Task: estimate the HSE06 result for Nb_Zr in monoclinic zirconium(IV) oxide (charge 0, spin 1/2, about C1 symmetry, nucleus: O with 1 Nb at 2.13 Å and 3 Zr at 2.16 to 2.27 Å, 2.13 Å from the atom with the most spin).
Answer: isotropic ¹⁷O hyperfine coupling a 1.38 MHz, axial ¹⁷O hyperfine coupling b (A∥ = a + 2b) -2.99 MHz, net spin on the atom (in its Voronoi cell) 0.025 electrons and net p spin on the atom (in its PAW sphere) 0.003 electrons

Q: What does DD-PBE0 on HSE06 geometries give for a Ga_Mg-B_Mg pair in rock-salt magnesium monoxide (charge +1, spin 1/2, about Cs symmetry, nucleus: O with 1 B at 1.53 Å and 5 Mg at 2.09 to 2.39 Å, 1.53 Å from the atom with the most spin) (remark: this charge is never the stable one)?
A: The isotropic ¹⁷O hyperfine coupling a is -61.9 MHz, the axial ¹⁷O hyperfine coupling b (A∥ = a + 2b) is -6.45 MHz, the quadrupole coupling eQVzz/h of ¹⁷O is -4.29 MHz and the net spin on the atom (in its Voronoi cell) is 0.045 electrons.

Task: estimate the r²SCAN on HSE06 geometries result for Mg on In's site next to Mg on In's site in bixbyite In2O3 (space group Ia-3) (charge -1, spin 1/2, on the In site with 6 O at a mean 2.18 Å and the In site with 6 O at a mean 2.19 Å, about C1 symmetry, nucleus: O with 1 Mg at 2.10 Å and 3 In at 2.17 to 2.24 Å, 2.62 Å from the atom with the most spin) (remark: this charge is never the stable one; in a test radical the isotropic part was over 25% off the all-electron value).
Answer: isotropic ¹⁷O hyperfine coupling a -25.3 MHz and axial ¹⁷O hyperfine coupling b (A∥ = a + 2b) -21.0 MHz

Q: What does DD-PBE0 on HSE06 geometries give for Nb_Al in corundum (aluminum(III) oxide) (charge +1, spin 1/2, about C1 symmetry, nucleus: O with 3 Al at 1.86 to 1.99 Å and 1 Nb at 2.01 Å, 2.01 Å from the atom with the most spin)?
A: The isotropic ¹⁷O hyperfine coupling a is -1.11 MHz, the axial ¹⁷O hyperfine coupling b (A∥ = a + 2b) is -7.17 MHz and the net spin on the atom (in its Voronoi cell) is 0.059 electrons.

Task: estimate the DD-PBE0 on HSE06 geometries result for a Si_Hf-F_O pair in monoclinic hafnium(IV) oxide (charge 0, spin 1/2, on the O site with 3 Hf at a mean 2.08 Å, about C1 symmetry, nucleus: O with 1 Si at 1.68 Å and 2 Hf at 2.10 to 2.18 Å, 1.68 Å from the atom with the most spin).
Answer: isotropic ¹⁷O hyperfine coupling a -46.8 MHz, axial ¹⁷O hyperfine coupling b (A∥ = a + 2b) -7.97 MHz, quadrupole coupling eQVzz/h of ¹⁷O -3.12 MHz and net spin on the atom (in its Voronoi cell) 0.049 electrons

Task: estimate the DD-PBE0 on HSE06 geometries result for Al on Y's site next to Ca on Y's site in cubic Y2O3 (space group Ia-3) (charge 0, spin 1/2, on the Y site with 6 O at a mean 2.28 Å and the Y site with 6 O at a mean 2.28 Å, about C1 symmetry, nucleus: O with 1 Al at 1.88 Å and 3 Y at 2.40 to 2.59 Å, 2.72 Å from the atom with the most spin) (remark: a lower, rearranged state exists).
Answer: isotropic ¹⁷O hyperfine coupling a -13.3 MHz, axial ¹⁷O hyperfine coupling b (A∥ = a + 2b) -15.5 MHz, quadrupole coupling eQVzz/h of ¹⁷O -2.49 MHz and net spin on the atom (in its Voronoi cell) 0.090 electrons

Task: estimate the r²SCAN on HSE06 geometries result for a Sr_La-N_O pair in hexagonal lanthanum sesquioxide (charge +3, spin 1/2, on the O site with 4 La at a mean 2.39 Å, about C1 symmetry, nucleus: O with 6 La at 2.60 to 2.80 Å, 3.23 Å from the atom with the most spin) (remark: in a test radical the isotropic part was over 25% off the all-electron value).
Answer: isotropic ¹⁷O hyperfine coupling a -2.27 MHz and axial ¹⁷O hyperfine coupling b (A∥ = a + 2b) -1.85 MHz

Q: What does r²SCAN on HSE06 geometries give for Mg on Ga's site next to Zn on Ga's site in beta-Ga2O3 (space group C2/m) (charge 0, spin 1, on the Ga site with 4 O at a mean 1.84 Å and the Ga site with 6 O at a mean 2.00 Å, about C1 symmetry, nucleus: O with 2 Ga at 1.90 to 2.06 Å and 1 Zn at 2.01 Å, 3.15 Å from the atom with the most spin) (remark: the ground state is unsure; in a test radical the isotropic part was over 25% off the all-electron value)?
A: The isotropic ¹⁷O hyperfine coupling a is -47.5 MHz and the axial ¹⁷O hyperfine coupling b (A∥ = a + 2b) is -50.0 MHz.

Task: estimate the r²SCAN on HSE06 geometries result for a Na_i-Sn_Si pair in α-quartz silicon(IV) oxide (space group #154) (charge 0, spin 1/2, about C1 symmetry, nucleus: O with 1 Si at 1.60 Å, 1 Sn at 2.05 Å and 1 Na at 2.42 Å, 2.05 Å from the atom with the most spin) (remark: in a test radical the isotropic part was over 25% off the all-electron value).
Answer: isotropic ¹⁷O hyperfine coupling a -101 MHz and axial ¹⁷O hyperfine coupling b (A∥ = a + 2b) -27.8 MHz

Task: estimate the HSE06 result for W_Hf in ordered Hf0.5Zr0.5O2 (space group #7) (polar orthorhombic phase, Hf and Zr in alternate (001) planes, charge -1, spin 3/2, about C1 symmetry, nucleus: O with 2 Zr at 2.11 to 2.24 Å, 1 W at 2.21 Å and 1 Hf at 2.24 Å, 2.21 Å from the atom with the most spin).
Answer: isotropic ¹⁷O hyperfine coupling a -3.88 MHz, axial ¹⁷O hyperfine coupling b (A∥ = a + 2b) 1.43 MHz, quadrupole coupling eQVzz/h of ¹⁷O -1.78 MHz, field-gradient asymmetry η 0.42, net spin on the atom (in its Voronoi cell) 0.072 electrons and net s spin on the atom (in its PAW sphere) 0.001 electrons

Task: estimate the r²SCAN on HSE06 geometries result for a F_O-F_O pair in rutile (titanium(IV) oxide) (charge 0, spin 1, about C2 symmetry, nucleus: O with 3 Ti at 1.86 to 2.03 Å, 2.03 Å from the atom with the most spin, mean of 2 alike) (remark: in a test radical the isotropic part was over 25% off the all-electron value).
Answer: isotropic ¹⁷O hyperfine coupling a 1.67 MHz and axial ¹⁷O hyperfine coupling b (A∥ = a + 2b) -0.90 MHz

Task: estimate the HSE06 result for Cu_Ge in rutile germanium(IV) oxide (charge -2, spin 1/2, about C2h symmetry, nucleus: O with 2 Ge at 1.79 Å and 1 Cu at 2.05 Å, 2.05 Å from the atom with the most spin, mean of 2 alike).
Answer: isotropic ¹⁷O hyperfine coupling a -2.28 MHz, axial ¹⁷O hyperfine coupling b (A∥ = a + 2b) -1.72 MHz, quadrupole coupling eQVzz/h of ¹⁷O 6.97 MHz, field-gradient asymmetry η 0.85, net spin on the atom (in its Voronoi cell) 0.002 electrons and net p spin on the atom (in its PAW sphere) 0.004 electrons